crystal  space group  system  method  remark  result
Cu (copper)  Fm-3m, #225  isolated [111] wire in vacuum, 0.57 nm in diameter,, 14 atoms per period  PBEsol on rescaled r2SCAN geometries  this method missed its lab check on elements' work functions  Φ 4.32 eV
O-vacancy defect near the interface between HfO2 and Si(001)  -  defect 0.3 Å deep in amorphous HfO2 from its interface (no. 1) with the top surface of (001)-oriented Si, at a site with bonds to 1 Hf and 2 Si  TASK  one site in one model; one charge is only metastable; the defect moves or rebonds away from this site; a nearby site is lower; a lower structure may be missing; the same calculation in HSE06 missed its lab check  defect level (+2/0) above EV of silicon -0.49 eV
interstitial O at the coincidence interface of Si-terminated NiSi2(111) with Ti-terminated TiN(111)  -  area per solute 0.88 nm², supercell with 7:12 surface cells, rotation angle 10.9°, in-plane strains in TiN of -2.8% and -2.8%  RPBE  not checked against measurements; an idealized interface, with no sites tried inside the TiN  energy of the solute at its most stable segregation site minus that at an interstitial site in bulk NiSi2 -1.76 eV
monoclinic HfO2(001) slab contacted on both sides by TiN(111)  -  model's 11 O atoms bonded to three Ti and two Hf in the monoclinic HfO2(001) in a stack  PBEsol on r2SCAN geometries  atoms' shifts narrowly missed their lab check; one small model of the interface; the shift's zero is unsure by a few tenths of an eV  average initial-state O 1s BE shift vs. the mean BE in m-HfO2(001) at 3–5.5 Å from the metal 0.60 eV; lowest O 1s binding-energy shift in the initial-state approximation, with respect to the average for atoms 3–5.5 Å from the metal in monoclinic HfO2(001) -0.01 eV; highest O 1s binding energy shift excluding final-state effects, measured from the average line 3 to 5.5 Å away from the metal in monoclinic HfO2(001) 0.87 eV
amorphous Ga-Zn oxide (Ga:Zn = 1:1)  -  Ga atom (neighbours O at 1.82, 1.84, 1.84 and 1.95 Å; nearest metal Ga at 2.89 Å; 3.9 Å from the defect) at an O vacancy (charge +1; the missing O was bonded to 2 Ga and 1 Zn; nearest metals Ga at 1.8 Å, Zn at 2.0 Å, Ga at 2.7 Å, Ga at 3.5 Å and Ga at 3.6 Å)  DFT-r2SCAN  a learned potential made the glass; this form is never the stable one in HSE06  l = 0 component of the spin population in the atom's PAW augmentation sphere 0.001 electrons; p contribution to the atom's net spin in its projector augmented-wave (PAW) sphere -0.001 electrons; d spin density integrated over the atom's PAW sphere 0.002 electrons
Cu2O(100) with 5.6×10¹⁴ cm⁻² bridging OH (copper native oxide model)  -  tricarbonyl(trimethylenemethane)ruthenium adsorbed on a full inhibitor layer of butanethiol (bound by BuSH + OH* → C4H9S* + H2O; 5.6 per nm²), A = 1.43 nm², P = 10 Pa  transition-state theory on optB88-vdW//r2SCAN+rVV10  not checked against measurements; with estimated vibrations  log₁₀ of the equilibrium fractional surface coverage of the undissociated molecule at 250 °C, reactions excluded -9.7
borophosphosilicate glass with a 3:2:14 molar ratio of boron to phosphorus to silicon (model composition Si28B6P4O75)  -  one N2 molecule, bottleneck of a single cell, ring of 5 Si + 2 B + 7 O, center 1.97 Å from nearest unperturbed host atom, min. contact N–B 2.59 Å  transition-state theory on r2SCAN+rVV10  not checked against measurements; the glass is a bond-switching model; uncertain by an order of magnitude or more; a real film may be far more permeable  cell-specific log10 permeability (mol/(m s Pa), dilute gas, T = 25 °C) -32.5; cell-specific log10 permeability (mol/(m s Pa), dilute gas, T = 200 °C) -25.9; cell-specific log10 permeability (mol/(m s Pa), dilute gas, T = 400 °C) -22.6; cell-specific log10 permeability (mol/(m s Pa), dilute gas, T = 900 °C) -19.0
Ba3Ge5  Cmcm, #63  geometry optimized at the r²SCAN level, axis convention b < a < c  r2SCAN + Boltzmann transport with a constant mean free path  not checked against measurements  orbital MR (B ⊥ I, Bλ = 100 T nm, three-axis average) 2.4 %; orbital MR (B ⊥ I, Bλ = 1000 T nm, three-axis average) 62 %; ordinary (orbital) longitudinal magnetoresistance averaged over three axes at a field–mean-free-path product of 100 T nm 1.2 %; ordinary (orbital) longitudinal magnetoresistance averaged over three axes at a field–mean-free-path product of 1000 T nm 23 %
O vacancy in the vicinity of the a-InGa3Zn2O8/a-Al2O3 interface  -  d = 0.4 Å from interface 2 into a-Al2O3, first shell 2 Al / 1 Ga / 1 In  HISS  one site in one model; shallow levels aren't counted; includes a wider rearrangement of the stack; a lower structure may be missing  only stable charge state within the gap of amorphous InGa3Zn2O8 2 e
gas-phase ion-pair formation e⁻ + Si(NMe2)2(OEt) → Si(NMe2)(OEt)⁺ + NMe2⁻ + e⁻  -  -  B2GP-PLYP-D3(BJ)//ωB97X-D3(BJ)  not checked against measurements  thermodynamic threshold (T = 0 K) 9.26 eV
gas-phase silylation reaction VOCl3 + Si2H6 → VO(SiH3)Cl2 + SiH3Cl  -  -  CCSD(T)//ωB97X-D3(BJ)  not checked against measurements; its basis overbinds saddles with such heavy atoms, so the barrier is probably too low  enthalpy of activation at 298 K (singlet pathway, from separated reactants) 144.7 kJ/mol
amorphous-state ZrF4  -  reaction ZrCl* + 3 F* → Zr vacancy + ZrF3Cl(g) at a top Zr atom (originally bonded to 6 F), cell area 1.39 nm²  RPBE//r2SCAN+rVV10  not checked against measurements; one site of one small amorphous model  etch product desorption energy 1.23 eV
gaseous ZrMeCl2⁺  -  singlet, cation of: dichloro(methyl)zirconium  ωB97X-D3(BJ)  -  E_ZPE 1.001 eV; lowest harmonic frequency 101 1/cm; max. harmonic vib. freq. 3129 1/cm
4H-silicon carbide  P63mc, #186  N_C–H_i complex, 4H polytype, charge 0, on the C site with 4 Si at 1.89 Å, atom: N with 4 Si at 1.84 to 1.93 Å, part of the defect  PBEsol ΔSCF on r2SCAN geometries  such values missed their lab check  N 1s XPS chemical shift vs. N on the C site (q = +1) -0.77 eV
the reaction CH2OH* → CH2* + OH* on Si-terminated tetragonal MoSi2(112)  -  -  r2SCAN+rVV10//rev-vdW-DF2  the same calculation in rev-vdW-DF2 missed its lab check  activation energy from the adsorbed reactant 0.91 eV
clean AlN(10-10) surface  -  N atom (in C4H13N2Si; bonded to 2 C and Si, and to Al of the surface) of reacted SiH(NMe2)3 (split into C4H13N2Si (on Al and N) and C2H6N (on Al)), coverage 1.08 × 10¹⁴ cm⁻²  r2SCAN ΔSCF on r2SCAN+rVV10 geometries  not checked against measurements; other products may be lower  N 1s core-level shift relative to N bonded to 2 C and Si in gas-phase SiH(NMe2)3 0.61 eV; initial-state contribution to ΔEB(N 1s), referenced to the N site with one Si and 2 C neighbors in HSi[N(CH3)2]3(g) 2.00 eV; final-state (screening) part of the N 1s shift (relative to N bonded to 2 C and Si in gaseous SiH(NMe2)3) -1.39 eV